First-principles data

pristine TiC(100), tricarbonyl(trimethylenemethane)ruthenium adsorbed, 1.21 nm² cell, gas at 10 Pa by transition-state theory on optB88-vdW//r2SCAN+rVV10 (remark: not checked against measurements; a lower, reacted state exists) → log₁₀ of the equilibrium fractional surface coverage of the undissociated molecule at 250 °C, reactions excluded -2.6
bare Cu(111), bis(ethylcyclopentadienyl)ruthenium adsorbed on a full inhibitor layer of (dimethylamino)dimethyl(octyl)silane (bound by SiMe2(nOct)(NMe2) → SiC12H28N* + ½ H2; 1.3 per nm²), less one molecule per cell,, 1.48 nm² cell, gas at 10 Pa by transition-state theory on rev-vdW-DF2//r2SCAN+rVV10 (remark: not checked against measurements; with estimated vibrations) → log₁₀ of the equilibrium fractional surface coverage of the undissociated molecule at 250 °C, reactions excluded -3.6
(101) face of α-cristobalite (SiO2) bearing 4.9 NH2 groups per square nanometer, tricarbonyl(trimethylenemethane)ruthenium adsorbed, 1.63 nm² cell, gas at 10 Pa by transition-state theory on optB88-vdW//r2SCAN+rVV10 (remark: not checked against measurements; the slab has a lower form; the surface is metastable, as it has a lower form) → log₁₀ of the equilibrium fractional surface coverage of the undissociated molecule at 250 °C, reactions excluded -7.2
amorphous Si3N4 with 4.3 NH2 and 4.3 NH per nm², carrying the product of N-H* + Ru(dmpd)2 → N-Ru(dmpd)* + Hdmpd, H2 adsorbed, 1.16 nm² cell, gas at 10 Pa by transition-state theory on r2SCAN+rVV10 (remark: not checked against measurements; one patch of a glass that a learned potential made; the precursor's own reaction is doubtful; the slab has a lower form) → log₁₀ of the equilibrium fractional surface coverage of the undissociated molecule at 250 °C, reactions excluded -9.7
bare Rh(111) surface, HfCl4 adsorbed on a full inhibitor layer of butanethiol (bound by BuSH → C4H9S* + ½ H2; 7.0 per nm²), 0.99 nm² cell, gas at 10 Pa by transition-state theory on rev-vdW-DF2//r2SCAN+rVV10 (remark: not checked against measurements; its electronic state is in doubt; r2SCAN+rVV10's magnetism here may be an artefact; with estimated vibrations) → log₁₀ of the equilibrium fractional surface coverage of the undissociated molecule at 250 °C, reactions excluded -11.4
hydroxylated hexagonal La2O3(0001), with 10.0 OH per nm², tetrakis(dimethylamido)hafnium adsorbed on a full inhibitor layer of aniline (bound by aniline + OH* → C6H6N* + H2O; 3.3 per nm²), less one molecule per cell,, 1.20 nm² cell, gas at 10 Pa by transition-state theory on HSE06-D3(BJ)//r2SCAN+rVV10 (remark: not checked against measurements; the slab has a lower form; the surface has many forms, and lower ones may exist; with estimated vibrations) → log₁₀ of the equilibrium fractional surface coverage of the undissociated molecule at 250 °C, reactions excluded -6.2
model of the native oxide film on cobalt, wurtzite CoO(0001) with bridging OH at a surface density of 5.7 nm⁻², tricarbonyl(trimethylenemethane)ruthenium adsorbed on a full inhibitor layer of (dimethylamino)trimethylsilane (bound by SiMe3(NMe2) + H* → SiC3H9* + C2H7N; 2.8 per nm²), less one molecule per cell,, 1.40 nm² cell, gas at 10 Pa by transition-state theory on HSE06-D3(BJ)//r2SCAN+rVV10 (remark: not checked against measurements; with estimated vibrations) → log₁₀ of the equilibrium fractional surface coverage of the undissociated molecule at 250 °C, reactions excluded -6.3
bare TiN(100), tricarbonyl(cycloheptatriene)molybdenum adsorbed on a full inhibitor layer of ethanol (bound by EtOH → C2H5O* + ½ H2; 6.7 per nm²), 1.78 nm² cell, gas at 10 Pa by transition-state theory on rev-vdW-DF2//r2SCAN+rVV10 (remark: not checked against measurements; its electronic state is in doubt; with estimated vibrations) → log₁₀ of the equilibrium fractional surface coverage of the undissociated molecule at 250 °C, reactions excluded -11.0
amorphous HfO2 with 6.7 OH per nm², HfCl4 adsorbed on a full inhibitor layer of butyltrihydroxysilane (bound by Si(nBu)(OH)3 + OH* → SiC4H11O3* + H2O; 4.2 per nm²), 1.19 nm² cell, gas at 10 Pa by transition-state theory on r2SCAN+rVV10 (remark: not checked against measurements; one patch of a glass that a learned potential made; the reference layer relaxed to a lower form; with estimated vibrations) → log₁₀ of the equilibrium fractional surface coverage of the undissociated molecule at 250 °C, reactions excluded -8.0
bare TaN(100) (cubic, distorted), HfCl4 adsorbed on a full inhibitor layer of 3-hexyne (bound by hexyne → C6H9* + ½ H2; 3.2 per nm²), 1.54 nm² cell, gas at 10 Pa by transition-state theory on optB88-vdW//r2SCAN+rVV10 (remark: not checked against measurements; its electronic state is in doubt; the ideal slab's distortion is peculiar to this cell; with estimated vibrations) → log₁₀ of the equilibrium fractional surface coverage of the undissociated molecule at 250 °C, reactions excluded -7.7
Ge(100)-(2×1) with two H per dimer, one on each dimer atom, HfCl4 adsorbed, 1.28 nm² cell, gas at 10 Pa by transition-state theory on optB88-vdW//r2SCAN+rVV10 (remark: not checked against measurements) → log₁₀ of the equilibrium fractional surface coverage of the undissociated molecule at 250 °C, reactions excluded -7.1
amorphous WO3 with 4.1 OH per nm² (a model of tungsten's native oxide), carrying the product of O-H* + RuCpEt(CO)2 → O-Ru(C5H5)(CO)2* + C2H6, H2 adsorbed, 1.46 nm² cell, gas at 10 Pa by transition-state theory on r2SCAN+rVV10 (remark: not checked against measurements; one patch of a glass that a learned potential made; the precursor's own reaction is doubtful) → log₁₀ of the equilibrium fractional surface coverage of the undissociated molecule at 250 °C, reactions excluded -8.2
bare Co(0001), bis(tert-butylimido)bis(dimethylamido)molybdenum adsorbed, 1.47 nm² cell, gas at 10 Pa by transition-state theory on optB88-vdW//r2SCAN+rVV10 (remark: not checked against measurements) → log₁₀ of the equilibrium fractional surface coverage of the undissociated molecule at 250 °C, reactions excluded 0.0
bare Ru(0001) surface, bis(ethylcyclopentadienyl)ruthenium adsorbed on a full inhibitor layer of butylsilane (bound by SiH3(nBu) → SiC4H10* + H2; 6.3 per nm²), 1.57 nm² cell, gas at 10 Pa by transition-state theory on optB88-vdW//r2SCAN+rVV10 (remark: not checked against measurements; the reference layer relaxed to a lower form; with estimated vibrations) → log₁₀ of the equilibrium fractional surface coverage of the undissociated molecule at 250 °C, reactions excluded -6.5
(0001)-oriented wurtzite ZnO with a hydroxyl-terminated surface carrying 5.6 bridged OH groups/nm², MoO2Cl2 adsorbed on a full inhibitor layer of (dimethylamino)trimethylsilane (bound by SiMe3(NMe2) + H* → SiC3H9* + C2H7N; 2.8 per nm²), 1.44 nm² cell, gas at 10 Pa by transition-state theory on optB88-vdW//r2SCAN+rVV10 (remark: not checked against measurements; the polar slab has an unscreened field; with estimated vibrations) → log₁₀ of the equilibrium fractional surface coverage of the undissociated molecule at 400 °C, reactions excluded -10.6
Si(100)-(2×1) surface with one NH2 and one H per dimer and all NH2 groups aligned on one side of the row, tricarbonyl(trimethylenemethane)ruthenium adsorbed, 1.18 nm² cell, gas at 10 Pa by transition-state theory on ωB97M-V//r2SCAN+rVV10 (remark: not checked against measurements) → log₁₀ of the equilibrium fractional surface coverage of the undissociated molecule at 250 °C, reactions excluded -8.7
bare W(110) surface, tricarbonyl(cycloheptatriene)molybdenum adsorbed on a full inhibitor layer of aniline (bound by aniline → C6H6N* + ½ H2; 2.7 per nm²), 1.48 nm² cell, gas at 10 Pa by transition-state theory on r2SCAN+rVV10 (remark: not checked against measurements; with estimated vibrations) → log₁₀ of the equilibrium fractional surface coverage of the undissociated molecule at 250 °C, reactions excluded -7.5
amorphous Al2O3 with 7.2 OH per nm², (cyclopentadienyl)indium adsorbed on a full inhibitor layer of aniline (bound by aniline + OH* → C6H6N* + H2O; 4.5 per nm²), 1.11 nm² cell, gas at 10 Pa by transition-state theory on rev-vdW-DF2//r2SCAN+rVV10 (remark: not checked against measurements; one patch of a glass that a learned potential made; the slab has a lower form; with estimated vibrations) → log₁₀ of the equilibrium fractional surface coverage of the undissociated molecule at 250 °C, reactions excluded -10.1
bare Mo(110) surface, MoF6 adsorbed on a full inhibitor layer of acetylacetone (enol) (bound by Hacac → C5H7O2* + ½ H2; 3.3 per nm²), 1.54 nm² cell, gas at 10 Pa by transition-state theory on rev-vdW-DF2//r2SCAN+rVV10 (remark: not checked against measurements; each molecule is taken to wait as the bound ion; the adsorbed precursor is ionized, so this holds only at about one per cell; with estimated vibrations) → log₁₀ of the equilibrium fractional surface coverage of the undissociated molecule at 400 °C, reactions excluded -1.9
Si0.5Ge0.5(100) terminated with OH on the Si atom and H on the Ge atom of every dimer, on alternate sides of the row, tetrakis(dimethylamido)hafnium adsorbed, 1.22 nm² cell, gas at 10 Pa by transition-state theory on rev-vdW-DF2//r2SCAN+rVV10 (remark: not checked against measurements; one random arrangement of the alloy) → log₁₀ of the equilibrium fractional surface coverage of the undissociated molecule at 250 °C, reactions excluded -12.1
amorphous MoO3 with an OH density of 4.1 nm⁻², as a model of native Mo oxide, dicarbonyl(methylcyclopentadienyl)(nitrosyl)molybdenum adsorbed, 1.46 nm² cell, gas at 10 Pa by transition-state theory on r2SCAN+rVV10 (remark: not checked against measurements; one patch of a glass that a learned potential made) → log₁₀ of the equilibrium fractional surface coverage of the undissociated molecule at 250 °C, reactions excluded -4.5
disordered RuO2 on Ru(0001) with an OH density of 3.8 nm⁻² (ruthenium native-oxide model), bis(ethylcyclopentadienyl)ruthenium adsorbed on a full inhibitor layer of aniline (bound by aniline + OH* → C6H6N* + H2O; 3.8 per nm²), less one molecule per cell,, 1.57 nm² cell, gas at 10 Pa by transition-state theory on r2SCAN+rVV10 (remark: not checked against measurements; one patch of a glass that a learned potential made; with estimated vibrations) → log₁₀ of the equilibrium fractional surface coverage of the undissociated molecule at 250 °C, reactions excluded -2.9